Formula; Symmetry; Method; Remark; Formation energy [eV per atom]
ScGe2GaS5; P3m1; PET-OMat-S (machine-learned potential); doubtful: it includes the strain energy of another functional's geometry; -0.73
rubidium tin oxide (Rb2Sn2O3); R-3m; DFT (PBE); -; -1.43